Computed values

compound & space group & case & theory & remark & result \\
\hline
BaLaNO & R3m & (10-10) biaxial strain, ε_∥ = +1.5%, ε_⊥ = 0 & PBEsol+D4 & - & energy relative to the unstrained cell 5.581 meV/atom; mean in-plane stress, positive in tension 3.002 GPa \\
LuScIn & P4/nmm & on the lattice of LaScIn & hybrid DFT (HSE06) & - & calculated band gap 0.0 eV \\
V6CoSe2 & P-62m & keeping the Ti6CoSe2 lattice & SCAN & doubtful & net moment 0.1 μB per atom \\
Ni2Ge & P63/mmc & - & hybrid DFT (HSE06) & - & volume 11 Å³ per atom \\